{"formula": "Hf3Cu4Ge2", "sg": "P-62m", "xc": "r²SCAN", "unscreened Drude plasma energy [eV]": 2.42, "first (lowest) plasmon energy [eV]": 17.01, "solar absorptivity of the opaque material [%]": 49, "fraction of daylight transmitted by a 10-nm-thick film [%]": 21, "hyperbolic bandwidth [eV]": 0.00, "mean imaginary part of the interband dielectric function from 800 to 2500 nm": 26}
{"formula": "NpP2BrO8", "sg": "P-1", "xc": "r²SCAN", "valence band effective density of states Nv at 300 K [cm^-3]": 4.2e+20, "energy offset ΔE to the next same-spin valence band [eV]": 0.27, "depth of the opposite-spin valence-band top below the VBM [eV]": 0.07}
{"formula": "Tl5Nb2S4Cl9", "sg": "Immm", "xc": "r2SCAN+rVV10", "atomic volume [Å³/atom]": 25.6}
{"formula": "LaY2Sb", "sg": "Cmcm", "case": "121Sb Mössbauer spectrum", "xc": "r2SCAN+rVV10", "Sb isomer shift δ (vs. InSb) [mm/s]": 1.76}
{"formula": "MnSb2S4", "sg": "Pnma", "xc": "r²SCAN", "energy offset ΔE to the next same-spin valence band [eV]": 0.02}
{"formula": "TlBa2InO5", "sg": "Ima2", "xc": "r2SCAN shifted to the HSE06 gap", "calculated energy difference ΔE (absorption onset minus band gap) [eV]": 0.87, "direct-transition absorption onset at α = 10 × 10⁴ cm⁻¹ [eV]": 2.89, "direct absorption coefficient at 589 nm [per μm]": 0.012, "ideal solar cell efficiency η (thickness L = 0.5 μm, direct absorption) [%]": 9.4}
{"formula": "LaSn", "sg": "Cmcm", "xc": "r²SCAN", "n(Sn 5p) per atom summed over filled states": 2.8, "EF-referenced center of mass of the occupied Sn 5p partial DOS [eV]": -2.09}
{"formula": "RbMgFeF6", "sg": "Imma", "xc": "r2SCAN+U shifted to the HSE06 gap", "refractive index extrapolated to infinite wavelength": 1.44, "ion-clamped dielectric constant": 2.07, "n at 589 nm": 1.45, "long-wavelength birefringence": 0.010, "birefringence (λ = 589 nm)": 0.010, "constringence": 55}